Q: What does r2SCAN give for an In atom (neighbours O at 2.09, 2.09, 2.21 and 2.27 Å; nearest metal In at 3.10 Å; 1.9 Å from the defect) with the most spin in its sphere at an O vacancy (charge +1; the missing O was bonded to 2 In and 1 Zn; nearest metals In at 1.9 Å, In at 2.2 Å, Zn at 2.5 Å, Ga at 3.4 Å and Ga at 3.6 Å) in amorphous InGaZnO$_{4}$ (a-InGaZnO$_{4}$) (remark: not checked against measurements; a learned potential made the glass; this method's Ga and In couplings were 30 to 70% too small in two measured radicals; the isotropic part lacks core polarization; this form is never the stable one in HSE06)?
A: The isotropic ¹¹⁵In hyperfine coupling is 3571 MHz, the principal ¹¹⁵In hyperfine value (smallest in size) is 3495 MHz, the principal ¹¹⁵In hyperfine value (middle in size) is 3502 MHz and the principal ¹¹⁵In hyperfine value (largest in size) is 3717 MHz.